| compound | space group | case | theory | remark | result | lab value |
|---|---|---|---|---|---|---|
| TaSiC₂ | P6₃mc, no. 186 | - | DFT (r2SCAN) | - | compression modulus 209 GPa | - |
| CoNi₄Si₁₀ | C2/m, no. 12 | under uniaxial strain of +3% in the [010] direction | MACE-MPA-0 (machine-learned potential) | - | atomic volume 13.5 Å^3/atom | - |
| ordered Si₀.₅Sn₀.₅ | F4̄3m, no. 216 | - | DFT (LDA) | - | enthalpy of formation 0.14 eV per atom | - |
| HfZr₂GeO₈ | P4̄m2, no. 115 | - | DFT (r2SCAN) | - | calculated Eg 1.54 eV | - |
| Ru₂Ge₃ | I4/mmm, no. 139 | - | MACE-MPA-0 (machine-learned potential) | - | lowest Γ-point phonon frequency excluding acoustic modes (imaginary reported as negative) 64.66 cm-1 | - |
| hcp aluminum | P6₃/mmc, no. 194 | shear strain of +1.5% between the [11̄00] and [112̄0] directions | DFT (LDA) | - | lowest Γ-point phonon frequency excluding acoustic modes (imaginary reported as negative) 144.9 cm-1 | - |
| ordered AlAs₀.₅Sb₀.₅ | P3m1, no. 156 | - | DFT (r2SCAN) | - | elastic constant C13 29.59 GPa; elastic constant C33 138.9 GPa; elastic constant C44 29.76 GPa; Poisson's ratio (Voigt–Reuss–Hill average) 0.258; theoretical Vickers hardness (Hv, empirical model) 5.535 GPa; vL (polycrystal) 5.312 km/s | - |
| BaMg₂F₆ | P3̄m1, no. 164 | - | PET-MAD-S 1.6+D3(BJ) (machine-learned potential) | - | atomic volume 13.1 Å^3/atom | - |
| Mn₆Pt₅Ni | Pmmm, no. 47 | - | PET-OMat-S (machine-learned potential) | - | enthalpy of formation -0.31 eV per atom | - |
| NiCu | P6̄m2, no. 187 | - | DFT (r2SCAN) | doubtful | DOS near EF (about ±0.2 eV) 0.776 states/eV per atom | - |
| Ti₃NiSi₄ | Pm, no. 6 | - | DFT-PBEsol | - | unit-cell edge length a 4.941 Å; unit-cell edge length b 3.873 Å; lattice constant c 5.899 Å; density ρ 4.752 g/cm3; mean nearest-neighbour distance 2.428 Å; β angle of the conventional unit cell 103.1 deg | - |
| GeTi₃Se₈ | P4̄m2, no. 115 | at a pressure of 1 GPa | DFT (LDA) | - | unit-cell edge length a 4.337 Å; lattice constant c 12.91 Å; density ρ 5.798 g/cm3; mean nearest-neighbour distance 2.500 Å; average distance from the Ge site to its 4 nearest neighbors 2.556 Å | - |
| CuZnGe₂O₆ | R3, no. 146 | - | MACE-MPA-0 (machine-learned potential) | - | atomic volume 10.0 Å^3/atom | - |
| SrCd₂As₂ | P3̄m1, no. 164 | -1.2% biaxial strain parallel to (0001) | PET-MAD-S 1.6 (machine-learned potential) | - | lowest Γ-point phonon frequency excluding acoustic modes (imaginary reported as negative) 63.17 cm-1 | - |
| ordered RbBr₀.₅I₀.₅ | P4/mmm, no. 123 | - | DFT-PBE | without LO-TO splitting | highest phonon wavenumber at q = 0 (without LO–TO splitting) 87 cm-1 | - |
| ordered Hf₀.₅Zr₀.₂₅Ti₀.₂₅O₂ | P4̄2m, no. 111 | -1.5% biaxial strain parallel to (001) | PET-OMat-S (machine-learned potential) | - | lowest Γ-point phonon frequency excluding acoustic modes (imaginary reported as negative) 83.73 cm-1 | - |
| h-BN | P63/mmc | -2.4% biaxial strain in the (0001) plane | non-SCC DFTB+LJ (tight binding) | doubtful | harmonic average of the effective mass of holes over crystal directions 0.861 mₑ | - |
| AgAl | R3̄m, no. 166 | - | DFT-PBEsol | - | elastic constant C13 69.49 GPa; elastic constant C33 206.4 GPa; elastic constant C44 32.48 GPa; Poisson's ratio (Voigt–Reuss–Hill average) 0.382; vL (polycrystal) 4.497 km/s; transverse sound velocity vt of the polycrystalline aggregate 1.966 km/s | - |
| Li₂CaCoF₇ | Ima2, no. 46 | - | PBE+U | - | calculated gap between occupied and unoccupied bands at the sampled k-points (may overestimate the band gap, reported as 0 below 0.1 eV) 1.73 eV | - |
| InGaO₃ | Cm, no. 8 | under uniaxial strain of +1% in the [001] direction | MACE-MPA-0 (machine-learned potential) | - | total energy per atom referenced to zero strain 0.347 meV per atom; uniaxial tensile stress (negative in compression) 0.949 GPa | - |
| fluorite hafnium dihydride | Fm3̄m, no. 225 | - | PET-OMat-S (machine-learned potential) | without LO-TO splitting | highest phonon wavenumber at q = 0 (without LO–TO splitting) 1213 cm-1 | - |
| Cu₂BiS₃ | P2₁/c, no. 14 | uniaxially strained by +1.5% along [100], zero transverse strain | DFT-PBEsol | - | mean nearest-neighbour distance 2.266 Å; shortest center-to-vertex distance in the S coordination polyhedron 2.122 Å; distance from sulfur to the furthest atom in its first coordination sphere 2.286 Å | - |
| InBNAs | R3m | - | PBE+D3(BJ) | - | atomic volume 15.1 Å^3/atom | - |
| B2 MnAu | Pm3̄m, no. 221 | +1.5% biaxial strain parallel to (111) | AM05 | doubtful: differences from other cells or methods may come from unequal k-meshes, smearings or other settings | maximum atom-resolved spin moment 3.929 μB | unstrained MnAu (CsCl type, tetragonally distorted at room temperature, P4/mmm): ordered moment 4.6 μB (for Mn, extrapolated to 0 K) |